formula, system, method, remark, "Rice-Wang strengthening energy per solute atom (positive = strengthening, negative = embrittling), solute in its most stable site on either fracture surface [eV]", "work of separation with solute minus that without, per area (solute at the most stable site of either fracture surface) [J/m²]"
Cl impurity at the bcc-Mo Σ11(113)[1-10] STGB, one solute atom per 0.99 nm², r2SCAN meta-GGA, only its sign was checked against measurements, -4.10, -0.67
Si at the Σ9 (221)[1-10] symmetric tilt grain boundary in fcc Cu, one solute atom per 0.77 nm², r2SCAN meta-GGA, only its sign was checked against measurements, -0.20, -0.04